* monoclinic MoWPt4 in C2/m, (100)-plane biaxial strain: -1.6%: EAM (force field) strain energy 6.865 meV/atom, mean in-plane stress (negative in compression) -4.571 GPa